Ti-site Re in tetragonal PbTiO<sub>3</sub> (P4mm, no. 99) was studied in DD-RSH-CAM (remark: spin-orbit coupling matters here, and is left out; less sure for a partly filled d or f shell), where its (+3/+2) triple donor level above the valence band equals 1.21 eV, its (+3/+2) triple donor level below the conduction band equals 2.65 eV, its (+2/+1) double donor level above the valence band equals 1.72 eV, its (+2/+1) double donor level below the conduction band equals 2.14 eV, its (+1/0) donor level above the valence band equals 2.00 eV and its (+1/0) donor level below the conduction band equals 1.86 eV.
Within DFT (PBEsol), P at the Σ9 (111)/(-1-15)[1-10] asymmetric tilt grain boundary in fcc Cu (one solute atom per 1.00 nm²) (remark: the same calculation in r2SCAN missed its lab check) is found to have a segregation energy at the most stable site, relative to a substitutional site in bulk Cu (negative = favorable segregation) of -0.47 eV.
Within hybrid DFT (HSE06), As-site S in luzonite Ga<sub>0.75</sub>Al<sub>0.25</sub>As (P-43m, no. 215) (ordered compound, μ<sub>i</sub> set to the pure elements) (remark: not checked against measurements) is found to have an E<sub>form</sub> (E<sub>F</sub> at midgap) of -0.24 eV, a thermodynamically stable charge state at E<sub>F</sub> = E<sub>VBM</sub> + E<sub>g</sub>/2 of 1 e and a defect formation energy ΔH<sub>D</sub>,q (q = +1, E<sub>F</sub> = E<sub>V</sub>) of -1.08 eV.
Within DFT (r2SCAN), an O atom (bonded to 3 Ga; 1.90 Å from the defect) at an O vacancy holding one H (charge -1; as H on metal; the missing O was bonded to 1 In and 3 Ga; nearest metals Ga at 1.7 Å, Ga at 1.9 Å, Ga at 2.2 Å, In at 2.5 Å and Ga at 3.4 Å) in amorphous InGaO_x (In/Ga = 1/2) (remark: not checked against measurements; a learned potential made the glass; it may ionize in a larger cell; metals trap two of the electrons, and in HSE06 such forms are almost never as stable as charge +1; without the cell's charged background, about 0.2 eV higher per unit of positive charge; with the core hole its sign may differ) is found to have an O 1s XPS binding energy shift (initial-state approximation) referenced to the mean of all O sites in the defect-free film of 0.34 eV and a change in the atom's initial-state O 1s binding energy on introducing the defect of 0.45 eV.